## rhombohedral BaSrIrMg (space group R3m), biaxially strained by +2.4% in the (0001) plane
MACE-MPA-0 (machine-learned potential) results
energy relative to the unstrained cell: 9.630 meV/atom
mean in-plane stress, positive in tension: 1.662 GPa

## tetragonal Ba2Sc2O5 (space group P4/mmm)
DFT (PBEsol) results
electron effective mass: 0.71 electron masses